Formula; Space group; Case; Method; Remark; Result
La2CoRh3Pt6; C2/m; -; SevenNet-0 (machine-learned potential); not the ground state; average volume per atom 18.3 A^3/atom
RbKMgH4; I4mm; (100) surface, 6.1 Å film; DFT (r2SCAN); -; surface energy σ 0.38 J/m²
LiCrSe₂ (112̄0); R3̄m; 7.3 Å thick film; hybrid DFT (HSE06); -; net magnetization 0.75 μB per atom
Cs2MnBr6; Fm-3m; -; hybrid DFT (HSE06); -; electron band mass 0.69 m_e
GaBPAs; R3m; Ga-site Si (Si_Ga), -1.2% biaxial strain in the (0001) plane (indexed on the ordered cell), 1 in 7; DFT (LDA); doubtful: it includes the strain energy of another functional's geometry; ΔE_sub 0.75 eV
Ca₂CuO₂Cl₂ (calcium copper oxychloride); I4/mmm; (100)-oriented surface, 7.6 Å thick film; DFT-PBEsol; -; work function Φ 5.11 eV
NaCdAs (001); Pnma; 4.0 Å thick film; DFT (LDA); -; conduction band minimum below the vacuum level 2.54 eV
Fe₄Rh₅Zn (110); P4/mmm; 8.4 Å thick film; hybrid DFT (HSE06); doubtful: it includes the strain energy of another functional's geometry; surface energy σ 2.13 J/m²
VCo₃Ga₂ (110); P4/mmm; 7.6 Å thick film; DFT-PBEsol; -; theoretical energy gap 0.00 eV
Ta2Mo2C3; C2/m; (010) surface, 4.6 Å film; r²SCAN+D3(BJ); -; work function Φ 4.12 eV
D03 triiron aluminide; -; Fe-site vanadium (next to 4 Al and 4 Fe), 1-in-24 replacement; TM; doubtful; "DOS within ~0.4 eV of EF 0.945 states/eV per atom; spin polarization near EF -30.08 %; total magnetization of the cell 43.23 μB; maximum local spin moment 2.313 μB"
Ta₂W₄Mo; Cm; neutral Ta on the W site (Ta_W) (site 1 of 4), simulation box of 28 atoms; DFT (r2SCAN); -; "mean outward relaxation of the nearest neighbours around the defect 0.019 Å; largest displacement of a host atom 0.024 Å"